First-principles data

zirconium nitride (ZrN) in I4/mmm, #139, Hf_Zr, under -0.75% of biaxial strain in the (001) plane, 1 in 16; PBE; density of states within about 0.4 eV of the Fermi level 0.317 states/eV per atom